{"compound": "a-InGaZnO4 (cooling rate 3 K/ps)", "system": "O atom (bonded to 1 In, 1 Ga and 1 Zn; 2.49 Å from the defect) at an O vacancy (charge +2; the missing O was bonded to 1 In, 1 Ga and 2 Zn; nearest metals Zn at 2.2 Å, In at 2.5 Å, Ga at 2.7 Å, Zn at 3.0 Å and In at 3.5 Å)", "method": "LAK on r2SCAN geometries", "remark": "such values missed their lab check; a learned potential made the glass; includes a lasting rearrangement of the glass", "¹⁷O C_Q [MHz]": 5.03}
{"compound": "amorphous phase of In-Ga-Zn-O with 3:1:2 cation stoichiometry", "system": "O atom (bonded to 3 In and 2 Zn; to 3 In and 1 Zn without the defect; 2.85 Å from the defect) at an O vacancy holding one H (charge -1; as H on metal; the missing O was bonded to 3 In and 1 Zn; nearest metals Zn at 1.7 Å, In at 2.1 Å, In at 2.4 Å, In at 2.5 Å and In at 3.5 Å)", "method": "HSE06 on r2SCAN geometries", "remark": "such values missed their lab check; a learned potential made the glass; it may ionize in a larger cell; metals trap two of the electrons, and in HSE06 such forms are almost never as stable as charge +1", "¹⁷O C_Q [MHz]": -1.58}
{"compound": "amorphous indium-zinc oxide (1:3 In:Zn)", "system": "O atom (neighbours Zn at 2.00 Å (which has 5 O), In at 2.03 Å (5 O), In at 2.05 Å (4 O); 2.31 Å from the defect) at an O vacancy (charge +2; the missing O was bonded to 2 In and 2 Zn; nearest metals In at 2.1 Å, Zn at 2.6 Å, Zn at 2.6 Å, In at 2.7 Å and Zn at 3.2 Å)", "method": "HSE06 on r2SCAN geometries", "remark": "such values missed their lab check; a learned potential made the glass; includes a lasting rearrangement of the glass", "¹⁷O C_Q [MHz]": 2.78, "electric-field-gradient (EFG) asymmetry η": 0.70}
{"compound": "amorphous Ga2O3", "system": "O atom (bonded to 3 Ga; 3.06 Å from the defect) at an O vacancy holding two H (charge 0; as two H on metals; the missing O was bonded to 4 Ga; nearest metals Ga at 1.8 Å, Ga at 2.1 Å, Ga at 2.2 Å, Ga at 2.3 Å and Ga at 3.2 Å)", "method": "LAK on r2SCAN geometries", "remark": "such values missed their lab check; a learned potential made the glass", "¹⁷O C_Q [MHz]": 4.79}
{"compound": "amorphous In-Ga-Zn oxide (In:Ga:Zn = 2:1:1)", "system": "O atom (bonded to 2 In and 2 Zn; 2.48 Å from the defect) at interstitial H (charge -1; as H on metal; nearest metals Zn at 1.7 Å, In at 1.9 Å, In at 2.6 Å, Zn at 2.7 Å and In at 3.0 Å)", "method": "LAK on r2SCAN geometries", "remark": "such values missed their lab check; a learned potential made the glass; usually not the lowest form at this charge", "¹⁷O C_Q [MHz]": 2.17}
{"compound": "amorphous indium-zinc oxide (1:1 In:Zn)", "system": "O atom (bonded to 4 Zn; 3.92 Å from the defect) at an O vacancy holding one H (charge +1; as H on metal; the missing O was bonded to 1 In and 3 Zn; nearest metals Zn at 1.7 Å, In at 2.2 Å, Zn at 2.4 Å, Zn at 2.5 Å and In at 3.3 Å)", "method": "r2SCAN", "remark": "such values missed their lab check; a learned potential made the glass", "¹⁷O C_Q [MHz]": 2.09, "electric-field-gradient (EFG) asymmetry η": 0.37}
{"compound": "amorphous phase of In-Ga-Zn-O with 5:1:6 cation stoichiometry", "system": "O atom (bonded to 1 In and 3 Zn; 3.08 Å from the defect) at an O vacancy holding one H (charge -1; as H on metal; the missing O was bonded to 2 In and 2 Zn; nearest metals Zn at 1.8 Å, In at 2.0 Å, Zn at 2.3 Å, In at 2.7 Å and In at 3.7 Å)", "method": "r2SCAN", "remark": "such values missed their lab check; a learned potential made the glass; it may ionize in a larger cell; metals trap two of the electrons, and in HSE06 such forms are almost never as stable as charge +1", "¹⁷O C_Q [MHz]": -1.52, "electric-field-gradient (EFG) asymmetry η": 0.32}
{"compound": "amorphous indium-zinc oxide (1:5 In:Zn)", "system": "O atom (bonded to 1 In and 3 Zn at 1.93 to 2.26 Å), non-defective cell, melt-quench realization 1", "method": "r2SCAN with semicore states", "remark": "such values missed their lab check; a learned potential made the glass; the sign means little, as η is near 1", "¹⁷O C_Q [MHz]": -0.78}
{"compound": "amorphous phase of In-Ga-Zn-O with 5:1:3 cation stoichiometry", "system": "O atom (bonded to 4 In; 3.73 Å from the defect) at an O vacancy holding one H (charge +1; as H on metal; the missing O was bonded to 1 Ga and 2 Zn; nearest metals Ga at 1.9 Å, Zn at 2.0 Å, Zn at 2.3 Å, In at 3.0 Å and Ga at 3.4 Å)", "method": "LAK on r2SCAN geometries", "remark": "such values missed their lab check; a learned potential made the glass", "¹⁷O C_Q [MHz]": -1.47}
{"compound": "amorphous indium-zinc oxide (1:2 In:Zn)", "system": "O atom (bonded to 3 In and 1 Zn; 3.92 Å from the defect) at interstitial H (charge +1; as a hydroxyl; nearest metals Zn at 2.3 Å, In at 2.6 Å, In at 2.8 Å, In at 2.9 Å and Zn at 3.2 Å)", "method": "LAK on r2SCAN geometries", "remark": "such values missed their lab check; a learned potential made the glass", "¹⁷O C_Q [MHz]": -2.66}
{"compound": "amorphous indium-gallium oxide (1:1 In:Ga)", "system": "O atom (of a hydroxyl; neighbours Ga at 1.85 Å (which has 4 O), In at 2.14 Å (3 O); H at 0.992 Å; 0.99 Å from the defect) at interstitial H (charge -1; as a hydroxyl; nearest metals Ga at 2.3 Å, In at 2.5 Å, In at 2.8 Å, In at 3.1 Å and In at 3.4 Å)", "method": "r2SCAN", "remark": "such values missed their lab check; a learned potential made the glass; metals trap two of the electrons, and in HSE06 such forms are almost never as stable as charge +1; includes a lasting rearrangement of the glass", "¹⁷O C_Q [MHz]": 6.90, "electric-field-gradient (EFG) asymmetry η": 0.56}
{"compound": "amorphous phase of In-Ga-Zn-O with 3:1:1 cation stoichiometry", "system": "O atom (bonded to 3 In and 1 Zn; 2.93 Å from the defect) at an O vacancy holding one H (charge -1; as H on metal; the missing O was bonded to 2 In and 1 Ga; nearest metals Ga at 1.9 Å, In at 2.2 Å, In at 2.5 Å, In at 3.5 Å and In at 3.7 Å)", "method": "LAK on r2SCAN geometries", "remark": "such values missed their lab check; a learned potential made the glass; it may ionize in a larger cell; metals trap two of the electrons, and in HSE06 such forms are almost never as stable as charge +1", "¹⁷O C_Q [MHz]": 3.14}